Calculations on Ca$_{4}$InGa$_{3}$ (space group Pmm2, #25) with r²SCAN yield an interband part of Im ε(ω) at a photon energy of 0.5 eV of 11, an interband part of Im ε(ω) at a photon energy of 0.75 eV of 12, an interband part of Im ε(ω) at a photon energy of 1 eV of 12, an interband part of Im ε(ω) at a photon energy of 1.25 eV of 23, an interband part of Im ε(ω) at a photon energy of 1.5 eV of 25 and an interband part of Im ε(ω) at a photon energy of 2 eV of 16. Calculations on Ni3Ir (space group Imm2) with r²SCAN yield an interband part of Im ε(ω) at a photon energy of 3 eV of 15 and an interband part of Im ε(ω) at a photon energy of 5 eV of 5.1.